First-principles data

V_O + Cl near the interface of a-SiO$_2$ on a-InGaZnO$_4$, 6.4 Å into the amorphous InGaZnO4 from interface 1
functional: DFT-r2SCAN
remark: one site in one model; shallow levels aren't counted
stable defect charge from VBM to CBM of amorphous InGaZnO$_4$: 1 e